Computed values

compound  symmetry  method  result
Hf4AuC2N  R-3m  r2SCAN meta-GGA  V_zz(C) 0.14 ×10²¹ V/m²; quadrupole asymmetry parameter for carbon 0.00; V_zz(N) -0.65 ×10²¹ V/m²; quadrupole asymmetry parameter for nitrogen 0.00; magnitude of the N quadrupole coupling constant 0.324 MHz; highest nuclear quadrupole resonance frequency of nitrogen 0.243 MHz
Ag2Al10Sr  Fmmm  r2SCAN meta-GGA  mean Bader basin volume V_Bader of Sr 18.6 Å³; mean Bader basin volume V_Bader of Ag 22.6 Å³; mean Bader basin volume V_Bader of Al 17.2 Å³
Ta3Al2Si4  C2  r2SCAN meta-GGA  imaginary part of the dielectric constant due to interband transitions at 3 eV 17; imaginary part of the dielectric constant due to interband transitions at 5 eV 20
LaYMg4  F-43m  r2SCAN meta-GGA  ΔE_f -0.12 eV/atom